Task: estimate the SOGGA11 result for TaP (tantalum phosphide) (Fm-3m).
Answer: density of states N(E) averaged over approximately E_F ± 0.2 eV 0.728 states/eV per atom and ⟨v_F⟩ 7.176 10⁵ m/s

Q: What does HSE give for Sc3Pd2Hg (P4/mmm) (on the lattice of Sc3Cu2Hg) (remark: doubtful)?
A: The density of states N(E) averaged over approximately E_F ± 0.2 eV is 0.507 states/eV per atom.

Q: What does HSE give for Pd3Ag2 (P4/mmm)?
A: The density of states N(E) averaged over approximately E_F ± 0.2 eV is 0.443 states/eV per atom.

Q: What does GGA-PBEsol give for Ir5GaAl4 (P4/mmm) (+4.5% shear strain between [110] and [001])?
A: The density of states N(E) averaged over approximately E_F ± 0.2 eV is 0.303 states/eV per atom, the energy difference ΔE with respect to the unstrained lattice is 10.64 meV per atom and the shearing stress is 5.678 GPa.